r2SCAN gives AgPbSc6 (P-6m2) an average vacancy-set energy of 1.28 eV. r2SCAN predicts that Cu3Au-type Ir3V has an average vacancy-set energy of 2.64 eV. PBEsol gives ordered Ti3In0.5Ga0.5 (Pm-3) an average vacancy-set energy of 2.19 eV. r2SCAN gives ScZrMnAl3 (R3m) an average vacancy-set energy of 2.14 eV.